First-principles data

## Pt6CuSn (Fm-3m)
r²SCAN results
nearest neighbours (Pt–Cu): 2.79 Å
nearest neighbours (Pt–Pt): 2.79 Å
nearest neighbours (Pt–Sn): 2.79 Å